DFT results

The (010) surface of HoPt (space group Cmcm) was studied in DFT-r2SCAN, where its work function equals 3.09 eV.

Within DFT-r2SCAN, Y2RuIr (space group Pmma, No. 51) is found to have a formation energy of -0.51 eV per atom.

Within DFT-r2SCAN, Pt3ZnGa2 (space group P4/mmm, No. 123) is found to have a formation energy of -0.55 eV per atom.

YHf3N4 (space group P6_3/mmc, No. 194) was studied in DFT-r2SCAN, where its volume equals 12.2 Å³ per atom.